formula & space group & theory & mean high-frequency relative permittivity & n$_{∞}$ (orientational average) & experiment \\
\hline
Mg2SiO4 & Cmc21 & r2SCAN+D3(BJ) & 3.085 & 1.756 & Mg2SiO4 (olivine): refractive index = 1.651 (at 589 nm, mean index) \\